First-principles data

Task: estimate the transition-state theory on rev-vdW-DF2//r²SCAN+rVV10 (no better than guessing on published processes) result for the initial uptake of bis(ethylcyclopentadienyl)ruthenium after the inhibitor benzotriazole (100 Pa; a layer with a one-molecule gap in each cell wherever it stays) on bare Ru(0001) versus methylated amorphous SiO2 (a model of SiOCH), with 2.8 Si-CH3 and 1.4 OH per nm² (precursor pressure at the surface 10 Pa) (remark: this method missed its lab check on sticking probabilities; first steps on ideal surfaces, not a film's selectivity; one patch of a glass that a learned potential made; the limits are for a further step that takes 1 s or no time; the slab may have a lower form; this approach missed its lab check on selectivity; uptake on Ru(0001) may be too high; uptake on SiOCH may be too high).
Answer: lower bound on log10 of the ratio of uptake rates, Ru(0001) to SiOCH, at 150 °C 19.1 and upper limit of log10(R_Ru(0001)/R_SiOCH) for uptake at 150 °C 22.0